Computed values

r2SCAN with HSE06 band edges predicts that Cd3Os on amorphous SiO2 (remark: a learned potential made the glass; doubtful) has a p-type Schottky barrier height of 5.471 eV.

r2SCAN with HSE06 band edges gives the Be3Co/a-HfO2 interface (remark: a learned potential made the glass; doubtful) a p-type Schottky barrier height of 4.30 eV.